Computed values

Q: What does harmonic transition-state theory on rev-vdW-DF2 give for the dissociation of SiBr* into Br* and Si* on Si-terminated C54 TiSi2(111) (remark: this method missed its lab check on barriers)?
A: The log10 of the forward rate constant in s⁻¹ (200 °C) is 9.9, the log10 of the forward rate constant in s⁻¹ (300 °C) is 10.4 and the log10 of the forward rate constant in s⁻¹ (400 °C) is 10.8.

Q: What does harmonic transition-state theory on r²SCAN+rVV10//rev-vdW-DF2 give for N2H4(ads) → NH2NH(ads) + H(ads) on the Mo(321) surface (remark: the same calculation in rev-vdW-DF2 missed its lab check on barriers)?
A: The log10 of the forward rate constant in s⁻¹ (200 °C) is 7.8, the log10 of the forward rate constant in s⁻¹ (300 °C) is 8.7, the log10 of the forward rate constant in s⁻¹ (400 °C) is 9.3, the log10 of the backward rate constant in s⁻¹ (300 °C, per site at unit coverages) is -2.9 and the log10 of the reaction probability per collision from the gas (300 °C) is 0.0.

Task: estimate the harmonic transition-state theory on optB88-vdW//rev-vdW-DF2 result for the reaction CH3CH2CH2C* → CH3CH2CHC* + H* on Al-terminated γ-TiAl(110) (remark: the same calculation in rev-vdW-DF2 missed its lab check on barriers).
Answer: log10 of the forward rate constant in s⁻¹ (200 °C) 4.1, log10 of the forward rate constant in s⁻¹ (300 °C) 5.6, log10 of the forward rate constant in s⁻¹ (400 °C) 6.7 and log10 of the backward rate constant in s⁻¹ (300 °C, per site at unit coverages) 4.3

Q: What does harmonic transition-state theory on rev-vdW-DF2 give for the reaction NbBr2* + H* → NbBr* + HBr* on Si-terminated NbSi2(10-12) (remark: this method missed its lab check on barriers; the surface itself rearranges)?
A: The log10 of the forward rate constant in s⁻¹ (200 °C, per site at unit coverages) is -4.7, the log10 of the forward rate constant in s⁻¹ (300 °C, per site at unit coverages) is -1.4 and the log10 of the forward rate constant in s⁻¹ (400 °C, per site at unit coverages) is 1.0.

Task: estimate the harmonic transition-state theory on rev-vdW-DF2 result for CH3C(O)NCH(ads) → CH3C(O)N(ads) + CH(ads) on Ni(111) (remark: this method missed its lab check on barriers).
Answer: log10 of the forward rate constant in s⁻¹ (200 °C) 3.6, log10 of the forward rate constant in s⁻¹ (300 °C) 5.3, log10 of the forward rate constant in s⁻¹ (400 °C) 6.4 and log10 of the backward rate constant in s⁻¹ (300 °C, per site at unit coverages) 1.0

Task: estimate the harmonic transition-state theory on r²SCAN+rVV10//rev-vdW-DF2 result for the dissociation of adsorbed MoOBr3 into adsorbed MoBr3 and O on Mo/N-terminated β-Mo2N(001) (remark: the same calculation in rev-vdW-DF2 missed its lab check on barriers; a much lower path may exist; a reactant or product has no intact minimum).
Answer: log10 of the forward rate constant in s⁻¹ (200 °C) -1.1, log10 of the forward rate constant in s⁻¹ (300 °C) 1.4 and log10 of the forward rate constant in s⁻¹ (400 °C) 3.2

Task: estimate the harmonic transition-state theory on optB88-vdW//rev-vdW-DF2 result for the reaction CH3NC(CH3)O* + O* → CH3C(O)NCH2* + OH* on Rh(111) (remark: the same calculation in rev-vdW-DF2 missed its lab check on barriers).
Answer: log10 of the forward rate constant in s⁻¹ (200 °C, per site at unit coverages) -2.0, log10 of the forward rate constant in s⁻¹ (300 °C, per site at unit coverages) 0.5, log10 of the forward rate constant in s⁻¹ (400 °C, per site at unit coverages) 2.3 and log10 of the backward rate constant in s⁻¹ (300 °C, per site at unit coverages) 2.4

Q: What does harmonic transition-state theory on optB88-vdW//rev-vdW-DF2 give for the reaction Ru(cyclo[C(CH(CH2)(CH3))CHCHC(CH3)CHCH])(chd)* → Ru(chd)* + cyclo[C(CH(CH2)(CH3))CHCHC(CH3)CHCH]* on Ru(10-15) (chd: 1,3-cyclohexadiene) (remark: the same calculation in rev-vdW-DF2 missed its lab check on barriers; the barrier may be too low, as DFT didn't follow the whole path)?
A: The log10 of the forward rate constant in s⁻¹ (200 °C) is 12.2, the log10 of the forward rate constant in s⁻¹ (300 °C) is 12.3, the log10 of the forward rate constant in s⁻¹ (400 °C) is 12.4 and the log10 of the backward rate constant in s⁻¹ (300 °C, per site at unit coverages) is 2.2.

Task: estimate the harmonic transition-state theory on RPBE//rev-vdW-DF2 result for the surface reaction Ta(NH3)I(a) → Ta(NH2)I(a) + H(a) on the N termination of ε-TaN(10-11) (remark: the barrier may be too low, as DFT didn't follow the whole path).
Answer: log10 of the forward rate constant in s⁻¹ (200 °C) 6.1, log10 of the forward rate constant in s⁻¹ (300 °C) 7.2, log10 of the forward rate constant in s⁻¹ (400 °C) 8.0 and log10 of the backward rate constant in s⁻¹ (300 °C, per site at unit coverages) -4.6

Task: estimate the harmonic transition-state theory on RPBE//rev-vdW-DF2 result for the reaction NH* + O* → OH* + N* on Si-terminated CoSi2(111).
Answer: log10 of the forward rate constant in s⁻¹ (200 °C, per site at unit coverages) 8.0, log10 of the forward rate constant in s⁻¹ (300 °C, per site at unit coverages) 8.9 and log10 of the forward rate constant in s⁻¹ (400 °C, per site at unit coverages) 9.5

Q: What does harmonic transition-state theory on optB88-vdW//rev-vdW-DF2 give for the elementary step CH3CHC* + * → CH2CHC* + H* on tetragonal MoSi2(112) with Si termination (remark: the same calculation in rev-vdW-DF2 missed its lab check on barriers; the surface itself rearranges)?
A: The log10 of the forward rate constant in s⁻¹ (200 °C) is 7.7, the log10 of the forward rate constant in s⁻¹ (300 °C) is 8.6 and the log10 of the forward rate constant in s⁻¹ (400 °C) is 9.3.

Q: What does harmonic transition-state theory on optB88-vdW//rev-vdW-DF2 give for the reaction AlI2* + CoCl2* → AlClI2* + CoCl* on Al/Co-terminated CoAl(110) (remark: the same calculation in rev-vdW-DF2 missed its lab check on barriers; a bond is so stretched that an adsorbate may be little more than its pieces; close to its periodic image, so may depend on the cell's size; only an estimate, as no saddle converged; further bonds break past the saddle)?
A: The log10 of the forward rate constant in s⁻¹ (200 °C, per site at unit coverages) is 13.0, the log10 of the forward rate constant in s⁻¹ (300 °C, per site at unit coverages) is 13.1 and the log10 of the forward rate constant in s⁻¹ (400 °C, per site at unit coverages) is 13.1.

Task: estimate the harmonic transition-state theory on r²SCAN+rVV10//rev-vdW-DF2 result for splitting of chemisorbed HCN into adsorbed CN and a hydrogen adatom on Si-terminated Mo3Si(110) (remark: the same calculation in rev-vdW-DF2 missed its lab check on barriers).
Answer: log10 of the forward rate constant in s⁻¹ (200 °C) 3.3, log10 of the forward rate constant in s⁻¹ (300 °C) 5.2, log10 of the forward rate constant in s⁻¹ (400 °C) 6.5, log10 of the backward rate constant in s⁻¹ (300 °C, per site at unit coverages) 10.3 and log10 of the reaction probability per collision from the gas (300 °C) 0.0

Q: What does harmonic transition-state theory on rev-vdW-DF2 give for CH2CHC(O)CHCCC(ads) → CH2CC(O)CHCCC(ads) + H(ads) on the Ir(211) surface (remark: this method missed its lab check on barriers; the barrier may be far too high, as the path may not begin at the reactant's lowest pose)?
A: The log10 of the forward rate constant in s⁻¹ (200 °C) is 6.6, the log10 of the forward rate constant in s⁻¹ (300 °C) is 7.9, the log10 of the forward rate constant in s⁻¹ (400 °C) is 8.8 and the log10 of the backward rate constant in s⁻¹ (300 °C, per site at unit coverages) is 6.8.

Task: estimate the harmonic transition-state theory on rev-vdW-DF2 result for the reaction Al(C2H5)3I* → Al(C2H5)2I* + C2H5* on Al-terminated Al3Ti(110) (remark: this method missed its lab check on barriers; the saddle is mainly another motion than the bond's breaking).
Answer: log10 of the forward rate constant in s⁻¹ (200 °C) 9.5, log10 of the forward rate constant in s⁻¹ (300 °C) 10.2, log10 of the forward rate constant in s⁻¹ (400 °C) 10.6 and log10 of the backward rate constant in s⁻¹ (300 °C, per site at unit coverages) 6.8

Task: estimate the harmonic transition-state theory on RPBE//rev-vdW-DF2 result for splitting of chemisorbed RuF4 into adsorbed RuF3 and a fluorine adatom on Al-terminated RuAl(100) (remark: further bonds break past the saddle).
Answer: log10 of the forward rate constant in s⁻¹ (200 °C) 8.8, log10 of the forward rate constant in s⁻¹ (300 °C) 9.6, log10 of the forward rate constant in s⁻¹ (400 °C) 10.2 and log10 of the backward rate constant in s⁻¹ (300 °C, per site at unit coverages) 7.4

Task: estimate the harmonic transition-state theory on optB88-vdW//rev-vdW-DF2 result for the reaction Ru(cyclo[CH2CHCHCHCHCH])(C6H6)* → Ru(C6H6)* + cyclo[CH2CHCHCHCHCH]* on Ru/Si-terminated CsCl-type RuSi(110) (remark: the same calculation in rev-vdW-DF2 missed its lab check on barriers).
Answer: log10 of the forward rate constant in s⁻¹ (200 °C) 4.7, log10 of the forward rate constant in s⁻¹ (300 °C) 6.4, log10 of the forward rate constant in s⁻¹ (400 °C) 7.6 and log10 of the backward rate constant in s⁻¹ (300 °C, per site at unit coverages) -5.8

Q: What does harmonic transition-state theory on RPBE//rev-vdW-DF2 give for the reaction of adsorbed SiF with adsorbed H to form adsorbed HF and adsorbed Si on Si-terminated PtSi(011) (indexed with b < a < c)?
A: The log10 of the forward rate constant in s⁻¹ (200 °C, per site at unit coverages) is -7.2, the log10 of the forward rate constant in s⁻¹ (300 °C, per site at unit coverages) is -3.7, the log10 of the forward rate constant in s⁻¹ (400 °C, per site at unit coverages) is -1.2 and the log10 of the backward rate constant in s⁻¹ (300 °C, per site at unit coverages) is 10.4.

Q: What does harmonic transition-state theory on optB88-vdW//rev-vdW-DF2 give for SiH3N(CH3)2(ads) → SiH2N(CH3)2(ads) + H(ads) on the W(110) surface (remark: the same calculation in rev-vdW-DF2 missed its lab check on barriers; it probably has a faster way to split)?
A: The log10 of the forward rate constant in s⁻¹ (200 °C) is 12.5, the log10 of the forward rate constant in s⁻¹ (300 °C) is 12.6, the log10 of the forward rate constant in s⁻¹ (400 °C) is 12.7, the log10 of the backward rate constant in s⁻¹ (300 °C, per site at unit coverages) is 10.1 and the log10 of the reaction probability per collision from the gas (300 °C) is 0.0.

Q: What does harmonic transition-state theory on r²SCAN+rVV10//rev-vdW-DF2 give for CH3NH* dissociation into CH3* and NH* on the Al/Sc-terminated Al3Sc(111) surface (remark: the same calculation in rev-vdW-DF2 missed its lab check on barriers)?
A: The log10 of the forward rate constant in s⁻¹ (200 °C) is 0.4, the log10 of the forward rate constant in s⁻¹ (300 °C) is 2.7, the log10 of the forward rate constant in s⁻¹ (400 °C) is 4.4 and the log10 of the backward rate constant in s⁻¹ (300 °C, per site at unit coverages) is -7.0.

Q: What does harmonic transition-state theory on optB88-vdW//rev-vdW-DF2 give for the dissociation of adsorbed CH2CH into adsorbed CH2C and H on Ni/Si-terminated NiSi(010) (b < a < c setting) (remark: the same calculation in rev-vdW-DF2 missed its lab check on barriers; the barrier may be too low, as DFT didn't follow the whole path)?
A: The log10 of the forward rate constant in s⁻¹ (200 °C) is 3.2, the log10 of the forward rate constant in s⁻¹ (300 °C) is 4.9, the log10 of the forward rate constant in s⁻¹ (400 °C) is 6.1 and the log10 of the backward rate constant in s⁻¹ (300 °C, per site at unit coverages) is 3.3.